Q: What does harmonic transition-state theory on optB88-vdW//rev-vdW-DF2 give for the transfer of one hydrogen atom from SiH2I2* to the surface, leaving SiHI2*, on Cl-modified CoSi(100) (Co/Si-terminated, 8.5 preadsorbed Cl/nm²) (slab area 1.17 × 10⁻¹⁴ cm² per cell) (remark: the same calculation in rev-vdW-DF2 missed its lab check on clean surfaces' barriers; the surface itself rearranges; it may split as it lands; the layer rearranges into a higher form than its reference, and a lower one may exist)?
A: The log10 k_fwd (s⁻¹) at 200 °C is -10.5, the log10 k_fwd (s⁻¹) at 300 °C is -6.5 and the log10 k_fwd (s⁻¹) at 400 °C is -3.7.

Q: What does HSE06 hybrid DFT give for P on Si's site next to a vacancy of O in ZrSiO4 (space group I41/amd) (charge 0, spin 1/2, about Cs symmetry, nucleus: Zr with 7 O at 2.15 to 2.29 Å, with the most spin)?
A: The N↑ − N↓ in the atom's Voronoi cell is 0.483 electrons, the site-projected net spin of s character (PAW sphere) is 0.048 electrons, the PAW-sphere p spin population of the atom is 0.002 electrons, the d-projected spin magnetization within the atom's PAW sphere is 0.341 electrons and the f-projected spin magnetization within the atom's PAW sphere is 0.001 electrons.

Q: What does r2SCAN meta-GGA give for an O atom (bonded to 1 In and 2 Ga; 2.95 Å from the defect) at an O vacancy holding one H (charge +1; as H on metal; the missing O was bonded to 4 In; nearest metals In at 2.2 Å, In at 2.2 Å, In at 2.5 Å, In at 2.6 Å and Ga at 3.6 Å) in amorphous ternary oxide containing indium and gallium in a mole ratio of 2 to 1 (remark: such values missed their lab check; a learned potential made the glass)?
A: The nuclear quadrupole coupling constant C_Q of ¹⁷O is 5.56 MHz and the quadrupole asymmetry parameter η is 0.23.

Task: estimate the r2SCAN meta-GGA result for Cl trapped at a vacancy of C in Ta2AlC (space group P63/mmc) (Cl next to 6 Ta and 6 C).
Answer: QTAIM atomic charge q(Cl) -1.10 e and Cl Bader volume 14.0 Å^3

Q: What does HSE06 hybrid DFT give for B-site Fe (Fe_B) in c-boron nitride (-1 charge state, S = 2, approximate D2d symmetry)?
A: The total spin population on the B atoms is 0.16 electrons, the total spin population on the Fe atoms is 3.35 electrons and the total spin population on the N atoms is 0.49 electrons.

Task: estimate the harmonic transition-state theory on RPBE//rev-vdW-DF2 result for the reaction HCHO* → CH2* + O* on Ir(111) precovered with 1.9 (Cp) per nm² (1.61 nm² cell) (remark: an adsorbed state may be short-lived; the layer has a lower arrangement that the search missed).
Answer: log10 kb (s⁻¹ per site, unit coverages) at 300 °C 4.1

Task: estimate the r2SCAN meta-GGA result for a freestanding 1.13 nm thick membrane with (112) surface orientation, made of niobium arsenide (NbAs) (space group No. 109) (thickness: 10 atomic layers, non-equivalent faces, top termination: Nb, top-side adsorbate: N (ordered, 3.2 atoms/nm²), T = 300 K, J ∥ [1-10], projection: atomic spheres) (remark: magnetic here, unlike the bulk, perhaps spuriously; functionals differ widely on its moments; very sensitive to the Fermi level).
Answer: ballistic conductance projected onto layer 6 from the top (As), normalised to the total 1.9 %, ballistic conductance projected onto layer 7 from the top (Nb), normalised to the total 12.0 %, ballistic conductance projected onto layer 8 from the top (As), normalised to the total 1.7 %, ballistic conductance projected onto layer 9 from the top (Nb), normalised to the total 26.8 % and ballistic conductance projected onto layer 10 from the top (As), normalised to the total 3.0 %

Q: What does RPBE//r2SCAN+rVV10 give for the removal of one surface atom as GeCl2(g) on Ge(100)-(2×1), with one H on each dimer atom, after replacing 3.1 H per nm² by Cl (1.28 nm² cell) (remark: not checked against measurements; an upper bound)?
A: The removal energy at the easiest site found, with any ligands taken from the surface is 2.63 eV.

Q: What does rev-vdW-DF2 give for Al(CH3CH(CH2)CH3)Cl2* → Al(CH3CH(CH2)CH3)Cl* + Cl* on the Al-terminated NiAl(100) surface?
A: The r(Al···Cl) of the scissile bond in the transition structure is 3.31 Å, the magnitude of the imaginary vibrational wavenumber at the saddle point, slab kept rigid is 75 cm-1, the net adsorbate charge at the transition state from Bader analysis is -1.51 e and the zero-point energy correction to the forward activation energy is -0.02 eV.

Q: What does r2SCAN+rVV10//rev-vdW-DF2 give for the surface reaction CH3CH(CH3)NC(CH)NCH(CH3)CH3_ads → CH3CH(CH3)NC(C)NCH(CH3)CH3_ads + H_ads on CoSi2(110), Co/Si termination (remark: not checked against measurements)?
A: The reaction energy for separately adsorbed reactants and products is -0.07 eV.

Task: estimate the RPBE//r2SCAN+rVV10 result for the ligand transfer F* + CCl4 → Cl* + CFCl3, which hands Cl to a top Zn atom (originally bonded to 5 F) on ZnF2(110) surface (periodic surface cell, 1.65 nm² in area) (remark: not checked against measurements).
Answer: E_ads before reaction (negative = bound) 0.40 eV, overall reaction energy, separated reactants to separated products -0.30 eV, energy of the adsorbed products relative to the separated reactants, before desorption 0.04 eV and ΔE_des of the gaseous product -0.34 eV

Task: estimate the HSE06 ΔSCF on r2SCAN geometries result for a hydroxyl's O at interstitial H (charge +1) in amorphous In-Ga-Zn oxide (In:Ga:Zn = 3:1:1) (remark: a learned potential made the glass; some sites aren't minima in HSE06; some sites include a lasting rearrangement of the glass).
Answer: 1-sigma scatter of the oxygen 1s core-electron binding energy shift (ΔCEBE) across 32 sites 0.37 eV

Q: What does GGA-PBEsol give for rock salt Zn0.67Mg0.33O with S on 8.33% of the anion sites (stress-free, Zn32Mg16O44S4 SQS supercell, one configuration) (remark: the same calculation in r2SCAN+rVV10 missed its lab check)?
A: The energy difference from the wurtzite phase, E − E_wurtzite is 149.4 meV per formula unit.

Task: estimate the r2SCAN meta-GGA result for the 16 O atoms (those within 4 Å of the defect) at an O vacancy holding one H (charge -1; as H on metal; the missing O was bonded to 1 In and 2 Ga; nearest metals Ga at 1.6 Å, In at 1.7 Å, Ga at 2.2 Å, Ga at 3.3 Å and In at 3.4 Å) in amorphous ternary oxide containing indium and gallium in a mole ratio of 1 to 5 (remark: not checked against measurements; a learned potential made the glass; metals trap two of the electrons, and in HSE06 such forms are almost never as stable as charge +1; includes a lasting rearrangement of the glass; without the cell's charged background, about 0.2 eV higher per unit of positive charge).
Answer: average initial-state O 1s core-level binding energy shift relative to the same atoms in the defect-free structure -0.06 eV

Q: What does HSE06 hybrid DFT give for In_Hf point defect close to the interface of amorphous HfO2 on amorphous In2O3 (distance to interface 1 = 5.4 Å, in a-HfO2, O coordination number 7) (remark: one site in one model; shallow levels aren't counted; includes a wider rearrangement of the stack)?
A: The stable charge state at the VBM of amorphous In2O3 is 1 e and the stable charge state with the Fermi level at the conduction band minimum of a-In2O3 is -1 e.

Task: estimate the r2SCAN-D4//ωB97X-D3(BJ) result for gaseous SnCl3(hfac) (name: trichloro(hexafluoroacetylacetonato)tin) (remark: not checked against measurements).
Answer: IE_v 10.13 eV, ionization energy (adiabatic) 9.89 eV, vertical electron affinity 2.19 eV, electron affinity E(optimized neutral) − E(optimized anion) 2.97 eV and vertical detachment energy of the anion 3.47 eV

Task: estimate the r2SCAN+rVV10 result for the band of the C-C stretch of CH3 bonded to C (one mode per cell) at the reacting site after the step O-H* + ZnEt2 → O-ZnEt* + C2H6 on a-InGaZnO4 surface at a coverage of 6.9 OH/nm² (computational cell 1.2 nm² in area) (remark: one small patch, and a learned potential made the glass; noisy force constants; the product may have lower forms).
Answer: interatomic force constant along the bond axis, from the Cartesian Hessian 17.9 eV/Å² and contribution of the assigned motion to the band 71 %

Q: What does ωB97M-V/SMD//B3LYP-D4 give for the second transition state in the aqueous cleavage of the Si-Ge bond of Si(GeH3)2(OH)-GeH3 (a cluster model of SiGe) by acid hydrolysis with H3O⁺ (3 further explicit waters, etchant at 1 mol/L, direct path with no adduct; at this point: 3 H transfers)?
A: The IAO charge on the central Si atom is 1.08 e and the charge of the departing Ge atom in the intrinsic atomic orbital basis is -0.24 e.

Q: What does r2SCAN meta-GGA give for diffusion of the pair of substitutional Si and a vacancy on Ta sites along the (11-22) twin boundary in WC-type TaN (remark: not checked against measurements; not relaxed in its magnetic state)?
A: The minimum migration barrier over directions, relative to the bulk value is -1.22 eV and the migration barrier in the easiest direction minus the bulk's, plus the segregation energy is -4.78 eV.

Task: estimate the r2SCAN+rVV10//rev-vdW-DF2 result for the reaction Hf(HN(CH3)2)CpN* → HfCpN* + HN(CH3)2* on Hf/N-terminated HfN(100) (remark: this method puts whole depositions too far uphill).
Answer: reaction energy for separately adsorbed reactants and products -0.45 eV

Q: What does r2SCAN meta-GGA give for V_Si with 4 H atoms added, near the interface of Si3N4 on Si(001) (1.2 Å on the silicon side of interface no. 1) (remark: one site in one model; includes a wider rearrangement of the stack; the carrier is trapped on other atoms nearby; not checked against measurements)?
A: The passivation energy relative to H2 molecules (negative if exothermic) with the Fermi level at Si midgap is -1.94 eV.

Task: estimate the HSE06 hybrid DFT result for the Si-vacancy pair (Si_As–Va_As) in zinc blende gallium arsenide (net magnetization 1 μB (q = -1), 0 μB (q = -2), metastable geometry for q = -1) (remark: one charge is never the lowest (negative U); the pair isn't bound at some charges; such values missed their lab check).
Answer: relaxation energy in charge state -1, from the equilibrium geometry of charge state -2 0.50 eV and relaxation energy in charge state -2, from the equilibrium geometry of charge state -1 0.54 eV

Task: estimate the r2SCAN meta-GGA result for N on O's site in a stack of amorphous SiO2 between TaN(001) electrodes with 4.0 more O per nm² (9.5 Å from the electrode's outer plane at interface 1, in the amorphous SiO2, at a site bonded to 2 Si, 8.0×10¹³ per cm²) (remark: one site in one model; a level is partly filled, so the charge isn't a whole one).
Answer: ΔN_Bader of the electrode due to the defect (positive for electrons gained) -0.31 and nitrogen Bader charge -2.17 e

Task: estimate the r2SCAN meta-GGA result for Be at an interstitial site (Be_i) in cubic boron arsenide (in the energetically most favorable arrangement on its migration route) (remark: not checked against measurements).
Answer: elastic dipole P at charge +2, Fermi level at the valence band maximum, with Pij = P δij (positive for expansion of the host) 6.3 eV